Simulation summary

GAM gives RbAgS in P63/mmc a formation energy from the elements of -0.54 eV/atom. LDA+SOC predicts that cubic silver astatide in F-43m has a formation energy from the elements of 0.08 eV/atom. HSE06 predicts that tetragonal intermetallic Nb2Pt in P4/nmm has a formation energy from the elements of -0.48 eV/atom. PBEsol predicts that cubic K2TiNbO6 (potassium titanium niobium oxide) in Fm-3m has a formation energy from the elements of -2.50 eV/atom.